DFT results

SOGGA predicts that Mg3AlGaO6 in R3m, #160 has a mean high-frequency relative permittivity of 3.370, an orientationally averaged refractive index in the long-wavelength limit of 1.836 and an extraordinary minus ordinary refractive index of -0.006.
HSE06 hybrid DFT gives BiMoN3 in Cmcm, #63 (at the lattice parameters of YMoN3) a min. optical phonon freq. at Γ (imag. as negative) of 54.93 cm⁻¹.
GGA-PBEsol predicts that NaMoCl6 in R-3 has a C13 of 8.77 GPa, a C33 of 22.96 GPa, a C44 of 7.73 GPa, a maximum local spin moment of 0.730 μ_B, a Hill-averaged Poisson ratio of 0.301 and a polycrystalline P-wave velocity of 2.736 km/s.
GGA-PBEsol gives AgAlSnS4 in I-4, #82 ((001) in-plane biaxial strain of +0.8%) a cell volume per atom of 23 A^3/atom.
r²SCAN+rVV10 predicts that HfTaWMo in Pm, #6 has a cell volume per atom of 17 A^3/atom.
PET-MAD-S 1.6 (machine-learned potential) predicts that Ti2MoWGe4Si4 in C222 has a formation energy from the elements of -0.3 eV atom⁻¹.
DFT-LDA gives Ni5Al2 in R-3m a density of states within about 0.2 eV of the Fermi energy of 0.596 states/eV per atom.
MACE-MPA-0 (machine-learned potential) gives CsCdClBr2 in P21/m, #11 a cell volume per atom of 38 A^3/atom.
r²SCAN+rVV10 predicts that Ru6AlSi in P4/mmm, #123 has a formation energy from the elements of 0.0 eV atom⁻¹.
r2SCAN meta-GGA gives Pb2Ge3C in Cm, #8 (P = 6 GPa) a cell volume per atom of 22 A^3/atom.
PET-OMAD-S (machine-learned potential) gives HfTiN2O in I4mm, #107 ((110) in-plane biaxial strain of +1.6%) a cell volume per atom of 16 A^3/atom.
TASK predicts that Au2HPS4 in P1, #1 has a calculated smallest valence-to-conduction band gap at the same k-point of 2.650 eV.
r2SCAN meta-GGA predicts that TlGa3Al2As6 in P3m1, #156 (at the lattice parameters of TlGa3Al2P6) (remark: without LO-TO splitting) has a highest Γ-point phonon frequency of 426 cm⁻¹.
PBEsol+D3(BJ) predicts that Ca3MgCu2 in P4/mmm, #123 has a density of states within about 0.2 eV of the Fermi energy of 0.828 states/eV per atom.
optB88-vdW gives AgAlCOCl4 in P-1 (remark: doubtful: it includes the strain energy of another functional's geometry) a formation energy from the elements of -1.2 eV atom⁻¹.
PET-OMAD-S (machine-learned potential) gives Ba3Ti2SnO9 in P-3m1 an arithmetic mean of the Voigt and Reuss shear moduli of 102.7 GPa, a polycrystalline Young's modulus (Hill) of 254.0 GPa, a C11 of 302.0 GPa, a C12 of 94.20 GPa, a C13 of 87.66 GPa and a C33 of 307.9 GPa.